Computed values

Calculations on CdSnAs<sub>2</sub>(100) [I-42d] on an InAs(100) [F-43m] substrate, lattice match 3 with r2SCAN+rVV10 with HSE06 band edges (remark: not checked against measurements) yield a ΔE<sub>v</sub> (CdSnAs<sub>2</sub> relative to InAs) of 0.08 eV and a ΔE<sub>c</sub> (CdSnAs<sub>2</sub> relative to InAs) of -0.02 eV.
Calculations on MgGeAs<sub>2</sub>(001) [I-42d] on an AlInAs<sub>2</sub>(001) [P-4m2] [zincblende (100)] substrate with r2SCAN+rVV10 with dielectric-dependent hybrid r2SCAN band edges (remark: not checked against measurements) yield a ΔE<sub>v</sub> (MgGeAs<sub>2</sub> relative to AlInAs<sub>2</sub>) of 0.00 eV and a ΔE<sub>c</sub> (MgGeAs<sub>2</sub> relative to AlInAs<sub>2</sub>) of 0.09 eV.
With r2SCAN+rVV10 with HSE06 band edges, we obtain for BaTiO<sub>3</sub>(100) [Amm2] on a CaSnO<sub>3</sub>(010) [Pnma] substrate a ΔE<sub>v</sub> (BaTiO<sub>3</sub> relative to CaSnO<sub>3</sub>) of 0.72 eV and a ΔE<sub>c</sub> (BaTiO<sub>3</sub> relative to CaSnO<sub>3</sub>) of 0.02 eV.
With r2SCAN+rVV10 with HSE06 band edges, we obtain for CaAgP(10-10) [P-62m] on a RuGa<sub>2</sub>(001) [Fddd] substrate a ΔE<sub>v</sub> (CaAgP relative to RuGa<sub>2</sub>) of -0.27 eV and a ΔE<sub>c</sub> (CaAgP relative to RuGa<sub>2</sub>) of -0.72 eV.
Calculations on MgAl<sub>2</sub>O<sub>4</sub>(100) [Fd-3m] on a SrO(100) [Fm-3m] substrate with r2SCAN+rVV10 with HSE06 band edges yield a ΔE<sub>v</sub> (MgAl<sub>2</sub>O<sub>4</sub> relative to SrO) of -1.14 eV and a ΔE<sub>c</sub> (MgAl<sub>2</sub>O<sub>4</sub> relative to SrO) of 1.35 eV.
With r2SCAN+rVV10 with HSE06 band edges, we obtain for R-3m Sr3P2O8(01-12) on Cmcm La3TaO7(001) a ΔE<sub>v</sub> (Sr<sub>3</sub>P<sub>2</sub>O<sub>8</sub> relative to La<sub>3</sub>TaO<sub>7</sub>) of -1.11 eV and a ΔE<sub>c</sub> (Sr<sub>3</sub>P<sub>2</sub>O<sub>8</sub> relative to La<sub>3</sub>TaO<sub>7</sub>) of 1.50 eV.
Calculations on ZnSnSb<sub>2</sub>(100) [I-42d] on a GaSb(100) [F-43m] substrate, lattice match 2 with r2SCAN+rVV10 with HSE06 band edges (remark: not checked against measurements) yield a ΔE<sub>v</sub> (ZnSnSb<sub>2</sub> relative to GaSb) of 0.06 eV and a ΔE<sub>c</sub> (ZnSnSb<sub>2</sub> relative to GaSb) of -0.19 eV.
Calculations on MgS(100) [Fm-3m] on a Ba<sub>2</sub>BiSbO<sub>6</sub>(01-12) [R-3] substrate with r2SCAN+rVV10 with HSE06 band edges yield a ΔE<sub>v</sub> (MgS relative to Ba<sub>2</sub>BiSbO<sub>6</sub>) of 0.05 eV and a ΔE<sub>c</sub> (MgS relative to Ba<sub>2</sub>BiSbO<sub>6</sub>) of 1.29 eV.
With r2SCAN+rVV10 with dielectric-dependent hybrid r2SCAN band edges, we obtain for ZnSnP<sub>2</sub>(100) [I-42d] on an InP(100) [F-43m] substrate, lattice match 2 (remark: not checked against measurements) a ΔE<sub>v</sub> (ZnSnP<sub>2</sub> relative to InP) of 0.20 eV.
Calculations on CdGeAs<sub>2</sub>(101) [I-42d] on an AgAlSe<sub>2</sub>(101) [I-42d] substrate, lattice match 2 with r2SCAN+rVV10 (remark: this method missed its lab check) yield a ΔE<sub>v</sub> (CdGeAs<sub>2</sub> relative to AgAlSe<sub>2</sub>) of 0.50 eV.
Calculations on Cu<sub>2</sub>SiSe<sub>3</sub>(010) [Cc] on a PbSe(110) [Fm-3m] substrate with r2SCAN+rVV10 with HSE06 band edges (remark: this method missed its lab check) yield a ΔE<sub>v</sub> (Cu<sub>2</sub>SiSe<sub>3</sub> relative to PbSe) of 0.18 eV and a ΔE<sub>c</sub> (Cu<sub>2</sub>SiSe<sub>3</sub> relative to PbSe) of 1.44 eV.
With r2SCAN+rVV10 with HSE06 band edges, we obtain for InAs(100) [F-43m] on a PtAs<sub>2</sub>(100) [Pa-3] substrate a ΔE<sub>v</sub> (InAs relative to PtAs<sub>2</sub>) of -0.14 eV.
With r2SCAN+rVV10 with HSE06 band edges, we obtain for SrCu<sub>2</sub>O<sub>2</sub>(100) [I4<sub>1</sub>/amd] on a SiO<sub>2</sub>(10-10) [P3<sub>2</sub>21] substrate a ΔE<sub>v</sub> (SrCu<sub>2</sub>O<sub>2</sub> relative to SiO<sub>2</sub>) of 3.30 eV and a ΔE<sub>c</sub> (SrCu<sub>2</sub>O<sub>2</sub> relative to SiO<sub>2</sub>) of -1.47 eV.
With r2SCAN+rVV10 with HSE06 band edges, we obtain for SrBi<sub>2</sub>Ta<sub>2</sub>O<sub>9</sub>(100) [Cmc2<sub>1</sub>] on a C(100) [Fd-3m] substrate a ΔE<sub>v</sub> (SrBi<sub>2</sub>Ta<sub>2</sub>O<sub>9</sub> relative to C) of -1.39 eV and a ΔE<sub>c</sub> (SrBi<sub>2</sub>Ta<sub>2</sub>O<sub>9</sub> relative to C) of -2.95 eV.
Calculations on GaP(100) [F-43m] on an InGaP<sub>2</sub>(001) [P-4m2] [zincblende (100)] substrate, lattice match 3 with r2SCAN+rVV10 with HSE06 band edges (remark: not checked against measurements) yield a ΔE<sub>v</sub> (GaP relative to InGaP<sub>2</sub>) of -0.14 eV.
Calculations on Ba<sub>3</sub>Nb<sub>2</sub>O<sub>8</sub>(0001) [R-3m] on an Al<sub>4</sub>C<sub>3</sub>(0001) [R-3m] substrate with r2SCAN+rVV10 with HSE06 band edges yield a ΔE<sub>v</sub> (Ba<sub>3</sub>Nb<sub>2</sub>O<sub>8</sub> relative to Al<sub>4</sub>C<sub>3</sub>) of -3.47 eV and a ΔE<sub>c</sub> (Ba<sub>3</sub>Nb<sub>2</sub>O<sub>8</sub> relative to Al<sub>4</sub>C<sub>3</sub>) of 0.58 eV.
Calculations on SiO<sub>2</sub>(10-10) [P3<sub>2</sub>21] on a TaVO<sub>5</sub>(100) [Pnma] substrate with r2SCAN+rVV10 with HSE06 band edges yield a ΔE<sub>v</sub> (SiO<sub>2</sub> relative to TaVO<sub>5</sub>) of -0.82 eV and a ΔE<sub>c</sub> (SiO<sub>2</sub> relative to TaVO<sub>5</sub>) of 3.55 eV.
With r2SCAN+rVV10 with HSE06 band edges, we obtain for Si(100) [Fd-3m] on an InGaAs<sub>2</sub>(001) [P-4m2] [zincblende (100)] substrate (remark: this method missed its lab check) a ΔE<sub>v</sub> (Si relative to InGaAs<sub>2</sub>) of 0.08 eV and a ΔE<sub>c</sub> (Si relative to InGaAs<sub>2</sub>) of 0.64 eV.
Calculations on NiFe<sub>2</sub>O<sub>4</sub>(100) [Imma] [spinel (110)] on a Pb<sub>2</sub>ZrTiO<sub>6</sub>(100) [I4mm] [perovskite (110)] substrate with r2SCAN+rVV10 with HSE06 band edges yield a ΔE<sub>v</sub> (NiFe<sub>2</sub>O<sub>4</sub> relative to Pb<sub>2</sub>ZrTiO<sub>6</sub>) of 0.53 eV and a ΔE<sub>c</sub> (NiFe<sub>2</sub>O<sub>4</sub> relative to Pb<sub>2</sub>ZrTiO<sub>6</sub>) of -0.07 eV.
With r2SCAN+rVV10 with HSE06 band edges, we obtain for P4/nmm Bi2OS2(001) on P-3m1 La2O3(0001) a ΔE<sub>v</sub> (Bi<sub>2</sub>OS<sub>2</sub> relative to La<sub>2</sub>O<sub>3</sub>) of 1.19 eV and a ΔE<sub>c</sub> (Bi<sub>2</sub>OS<sub>2</sub> relative to La<sub>2</sub>O<sub>3</sub>) of -3.42 eV.
Calculations on C(100) [Fd-3m] on a NiO(100) [Fm-3m] substrate with r2SCAN+rVV10 with HSE06 band edges yield a ΔE<sub>v</sub> (C relative to NiO) of 0.31 eV and a ΔE<sub>c</sub> (C relative to NiO) of 1.00 eV.
With r2SCAN+rVV10, we obtain for I-42d CdSnP2(100) on I-42d ZnSnAs2(100), fit 2 (remark: not checked against measurements) a ΔE<sub>v</sub> (CdSnP<sub>2</sub> relative to ZnSnAs<sub>2</sub>) of -0.40 eV and a ΔE<sub>c</sub> (CdSnP<sub>2</sub> relative to ZnSnAs<sub>2</sub>) of 0.16 eV.
With r2SCAN+rVV10 with HSE06 band edges, we obtain for F-43m InP(100) on I-42d MgSiAs2(001), fit 2 (remark: not checked against measurements) a ΔE<sub>v</sub> (InP relative to MgSiAs<sub>2</sub>) of -0.08 eV.
With r2SCAN+rVV10 with HSE06 band edges, we obtain for PdF<sub>4</sub>(100) [Fdd2] on a SiO<sub>2</sub>(10-10) [P3<sub>2</sub>21] substrate a ΔE<sub>v</sub> (PdF<sub>4</sub> relative to SiO<sub>2</sub>) of 0.47 eV and a ΔE<sub>c</sub> (PdF<sub>4</sub> relative to SiO<sub>2</sub>) of -4.45 eV.
With r2SCAN+rVV10 with dielectric-dependent hybrid r2SCAN band edges, we obtain for CdSnP<sub>2</sub>(100) [I-42d] on a MgSiAs<sub>2</sub>(001) [I-42d] substrate (remark: not checked against measurements) a ΔE<sub>v</sub> (CdSnP<sub>2</sub> relative to MgSiAs<sub>2</sub>) of 0.10 eV.
Calculations on P-4m2 AlGaAs2(001) [zincblende (100)] on Fm-3m NdN(100) with r2SCAN+rVV10 with HSE06 band edges (remark: 4f levels left out; this method missed its lab check) yield a ΔE<sub>v</sub> (AlGaAs<sub>2</sub> relative to NdN) of 0.49 eV.
With r2SCAN+rVV10, we obtain for MgGeP<sub>2</sub>(101) [I-42d] on a MgGeAs<sub>2</sub>(101) [I-42d] substrate, lattice match 2 (remark: this method missed its lab check) a ΔE<sub>v</sub> (MgGeP<sub>2</sub> relative to MgGeAs<sub>2</sub>) of -0.51 eV and a ΔE<sub>c</sub> (MgGeP<sub>2</sub> relative to MgGeAs<sub>2</sub>) of -0.04 eV.
With r2SCAN+rVV10 with HSE06 band edges, we obtain for InGaO<sub>3</sub>(11-20) [P6<sub>3</sub>/mmc] on a RbGeI<sub>3</sub>(100) [Pm-3m] substrate a ΔE<sub>v</sub> (InGaO<sub>3</sub> relative to RbGeI<sub>3</sub>) of -4.40 eV and a ΔE<sub>c</sub> (InGaO<sub>3</sub> relative to RbGeI<sub>3</sub>) of -1.47 eV.
With r2SCAN+rVV10 with HSE06 band edges, we obtain for Pm-3m SrTiO3(100) on I4/mmm Ba2ZrO4(001) a ΔE<sub>v</sub> (SrTiO<sub>3</sub> relative to Ba<sub>2</sub>ZrO<sub>4</sub>) of 0.57 eV and a ΔE<sub>c</sub> (SrTiO<sub>3</sub> relative to Ba<sub>2</sub>ZrO<sub>4</sub>) of -0.70 eV.
With r2SCAN+rVV10 with HSE06 band edges, we obtain for Cu<sub>2</sub>ZnGeTe<sub>4</sub>(001) [I-4] on an IrAs<sub>3</sub>(100) [Im-3] substrate (remark: this method missed its lab check) a ΔE<sub>v</sub> (Cu<sub>2</sub>ZnGeTe<sub>4</sub> relative to IrAs<sub>3</sub>) of -0.55 eV.
Calculations on PtAs<sub>2</sub>(100) [Pa-3] on a SnO(001) [P4/nmm] substrate with r2SCAN+rVV10 with HSE06 band edges yield a ΔE<sub>v</sub> (PtAs<sub>2</sub> relative to SnO) of -0.12 eV and a ΔE<sub>c</sub> (PtAs<sub>2</sub> relative to SnO) of 0.28 eV.
Calculations on CaPtO<sub>3</sub>(001) [Cmcm] on a RbTmO<sub>2</sub>(0001) [R-3m] substrate with r2SCAN+rVV10 with HSE06 band edges (remark: 4f levels left out) yield a ΔE<sub>v</sub> (CaPtO<sub>3</sub> relative to RbTmO<sub>2</sub>) of -0.08 eV and a ΔE<sub>c</sub> (CaPtO<sub>3</sub> relative to RbTmO<sub>2</sub>) of -2.10 eV.